Simulation summary

Task: estimate the r²SCAN shifted to the HSE06 gap result for melilite-type Sm$_{2}$Be$_{2}$GeO$_{7}$.
Answer: static index of refraction (electronic only) 1.85, electronic part of the relative permittivity (ε$_{el}$) 3.41, n at 589 nm 1.87, long-wavelength refractive-index anisotropy 0.032, Δn at 589 nm 0.034 and Abbe no. 55

Task: estimate the r²SCAN+U shifted to the HSE06 gap result for Ca$_{3}$FeAlSi$_{3}$O$_{12}$ (Ia$\bar{3}$).
Answer: static index of refraction (electronic only) 1.78, electronic part of the relative permittivity (ε$_{el}$) 3.16, n at 589 nm 1.80, Abbe no. 41, photon energy at which the direct absorption coefficient reaches 1 μm⁻¹ 4.27 eV and calculated absorption threshold measured from the band-gap energy 0.14 eV

Task: estimate the r²SCAN shifted to the HSE06 gap result for Cu6TeSe2 (C2/c).
Answer: static index of refraction (electronic only) 3.90, electronic part of the relative permittivity (ε$_{el}$) 15.2, n at 589 nm 4.44, long-wavelength refractive-index anisotropy 0.164, Δn at 589 nm 1.102 and photon energy at which the direct absorption coefficient reaches 1 μm⁻¹ 0.95 eV

Task: estimate the r²SCAN+rVV10 shifted to the HSE06 gap result for ordered AgInSe$_{0.5}$S$_{1.5}$ (C2).
Answer: static index of refraction (electronic only) 2.55, electronic part of the relative permittivity (ε$_{el}$) 6.50, n at 589 nm 2.73, long-wavelength refractive-index anisotropy 0.046, Δn at 589 nm 0.130 and photon energy at which the direct absorption coefficient reaches 1 μm⁻¹ 1.45 eV

Task: estimate the r²SCAN shifted to the HSE06 gap + spin-orbit coupling result for monoclinic UCs2S2Cl4 (C2/m).
Answer: static index of refraction (electronic only) 1.95, electronic part of the relative permittivity (ε$_{el}$) 3.80, n at 589 nm 2.05, long-wavelength refractive-index anisotropy 0.293, Δn at 589 nm 0.360 and photon energy at which the direct absorption coefficient reaches 1 μm⁻¹ 2.57 eV

Task: estimate the r²SCAN shifted to the HSE06 gap result for perovskite copper(II) selenite.
Answer: static index of refraction (electronic only) 2.10, electronic part of the relative permittivity (ε$_{el}$) 4.42, n at 589 nm 2.18, long-wavelength refractive-index anisotropy 0.156, Δn at 589 nm 0.186 and Abbe no. 18

Q: What does r²SCAN+rVV10 shifted to the HSE06 gap give for K$_{2}$ReBr$_{5}$Cl (I4mm)?
A: The static index of refraction (electronic only) is 1.97, the electronic part of the relative permittivity (ε$_{el}$) is 3.87, the n at 589 nm is 2.06, the long-wavelength refractive-index anisotropy is 0.045, the Δn at 589 nm is 0.064 and the Abbe no. is 11.

Q: What does r²SCAN shifted to the HSE06 gap give for RbYBe2F8 (C2/m)?
A: The static index of refraction (electronic only) is 1.36, the electronic part of the relative permittivity (ε$_{el}$) is 1.84, the n at 589 nm is 1.36, the long-wavelength refractive-index anisotropy is 0.011, the Δn at 589 nm is 0.011 and the Abbe no. is 110.

Task: estimate the r²SCAN+U shifted to the HSE06 gap result for AgMn$_{2}$PaO$_{6}$ (R3).
Answer: static index of refraction (electronic only) 2.71, electronic part of the relative permittivity (ε$_{el}$) 7.33, n at 589 nm 3.34, long-wavelength refractive-index anisotropy 0.145, Δn at 589 nm 0.502 and photon energy at which the direct absorption coefficient reaches 1 μm⁻¹ 1.90 eV

Q: What does r²SCAN shifted to the HSE06 gap give for TlYCu$_{2}$F$_{8}$ (I422)?
A: The static index of refraction (electronic only) is 1.61, the electronic part of the relative permittivity (ε$_{el}$) is 2.61, the n at 589 nm is 1.63, the long-wavelength refractive-index anisotropy is 0.018, the Δn at 589 nm is 0.021 and the Abbe no. is 40.

Task: estimate the r²SCAN+rVV10 shifted to the HSE06 gap result for K3CeP2S8 (P21/c).
Answer: static index of refraction (electronic only) 1.94, electronic part of the relative permittivity (ε$_{el}$) 3.78, n at 589 nm 1.98, long-wavelength refractive-index anisotropy 0.018, Δn at 589 nm 0.022 and Abbe no. 34

Q: What does r²SCAN+rVV10 shifted to the HSE06 gap give for K2Na2NpS4 (C2/m)?
A: The static index of refraction (electronic only) is 1.95, the electronic part of the relative permittivity (ε$_{el}$) is 3.82, the n at 589 nm is 2.04, the long-wavelength refractive-index anisotropy is 0.133, the Δn at 589 nm is 0.170 and the Abbe no. is 13.

Task: estimate the r²SCAN+rVV10 shifted to the HSE06 gap result for AgCdScBr$_{6}$ (P$\bar{3}$1c).
Answer: static index of refraction (electronic only) 2.07, electronic part of the relative permittivity (ε$_{el}$) 4.27, n at 589 nm 2.15, long-wavelength refractive-index anisotropy 0.014, Δn at 589 nm 0.015 and Abbe no. 17

Task: estimate the r²SCAN shifted to the HSE06 gap result for BaCu(PO$_{4}$)F (P2$_{1}$2$_{1}$2$_{1}$).
Answer: static index of refraction (electronic only) 1.69, electronic part of the relative permittivity (ε$_{el}$) 2.86, n at 589 nm 1.71, long-wavelength refractive-index anisotropy 0.061, Δn at 589 nm 0.069 and Abbe no. 48

Q: What does r²SCAN+rVV10 shifted to the HSE06 gap give for Cs$_{3}$PtO$_{2}$ (Pnnm)?
A: The static index of refraction (electronic only) is 2.05, the electronic part of the relative permittivity (ε$_{el}$) is 4.19, the n at 589 nm is 1.91, the long-wavelength refractive-index anisotropy is 0.065, the Δn at 589 nm is 0.130 and the photon energy at which the direct absorption coefficient reaches 1 μm⁻¹ is 1.65 eV.

Task: estimate the r²SCAN+rVV10 shifted to the HSE06 gap result for Na$_{4}$ZnP$_{2}$ (R$\bar{3}$m).
Answer: static index of refraction (electronic only) 2.35, electronic part of the relative permittivity (ε$_{el}$) 5.53, n at 589 nm 2.71, long-wavelength refractive-index anisotropy 0.542, Δn at 589 nm 0.775 and photon energy at which the direct absorption coefficient reaches 1 μm⁻¹ 2.29 eV